Computed values

We ran r²SCAN on MoMnGe (space group Pnma) and found that its volumetric mass density is 8.48 g/cm^3, its decomposition energy (negative if stable) is 44 meV atom⁻¹, its cohesive energy is 4.37 eV atom⁻¹ and its Fermi-level density of states is 0.40 per eV per atom.
When AgFeO(SeO3) (space group Pbca) is calculated with r2SCAN+U+rVV10, the volumetric mass density is 5.72 g/cm^3 and the decomposition energy (negative if stable) is 30 meV atom⁻¹.
When Sc5Pt2Sb (space group I4/mcm) (no spin) is calculated with r²SCAN, the volumetric mass density is 7.25 g/cm^3, the cohesive energy is 5.30 eV atom⁻¹ and the Fermi-level density of states is 0.645 per eV per atom.
We ran r2SCAN+rVV10 on InSbSiSe5 (space group P21/c) and found that its volumetric mass density is 4.83 g/cm^3, its decomposition energy (negative if stable) is 7 meV atom⁻¹ and its cohesive energy is 3.46 eV atom⁻¹.
When MnAlF7 (space group Imma) is calculated with r²SCAN, the volumetric mass density is 3.21 g/cm^3, the decomposition energy (negative if stable) is 34 meV atom⁻¹ and the cohesive energy is 4.56 eV atom⁻¹.
We ran r2SCAN+rVV10 on NiIn2Sb3 (space group C2/c) and found that its volumetric mass density is 7.39 g/cm^3, its decomposition energy (negative if stable) is 98 meV atom⁻¹, its cohesive energy is 3.22 eV atom⁻¹ and its Fermi-level density of states is 0.10 per eV per atom.
When ordered W0.8Mo0.2 (space group I4/m) is calculated with r²SCAN, the volumetric mass density is 17.41 g/cm^3, the decomposition energy (negative if stable) is 3 meV atom⁻¹, the cohesive energy is 7.50 eV atom⁻¹ and the Fermi-level density of states is 0.41 per eV per atom.
When B2O3 (P3121) is measured, the density is 2.56 g/cm³ (B2O3-I (hexagonal)) and the cohesive energy is 6.4718 eV per atom (hexagonal, 0 K). We ran r2SCAN+rVV10 on alpha-B2O3 (space group P3121) and found that its volumetric mass density is 2.60 g/cm^3 and its cohesive energy is 6.81 eV atom⁻¹.
We ran r²SCAN on Sc7Ta2Al7 (space group Fmm2) and found that its volumetric mass density is 4.71 g/cm^3, its decomposition energy (negative if stable) is 23 meV atom⁻¹, its cohesive energy is 4.73 eV atom⁻¹ and its Fermi-level density of states is 0.52 per eV per atom.
We ran r²SCAN on BaCo2Ge2 (space group I4/mmm) and found that its volumetric mass density is 6.59 g/cm^3, its decomposition energy (negative if stable) is 53 meV atom⁻¹, its cohesive energy is 4.18 eV atom⁻¹ and its Fermi-level density of states is 0.29 per eV per atom.
When Li2Tl2SiTe4 (space group Ibam) is calculated with r2SCAN+rVV10, the volumetric mass density is 5.80 g/cm^3, the decomposition energy (negative if stable) is 17 meV atom⁻¹ and the cohesive energy is 3.07 eV atom⁻¹.
We ran r2SCAN+rVV10 on CuGaGeP3 (space group P2221) and found that its volumetric mass density is 4.37 g/cm^3, its decomposition energy (negative if stable) is 48 meV atom⁻¹, its cohesive energy is 3.87 eV atom⁻¹ and its Fermi-level density of states is 0.24 per eV per atom.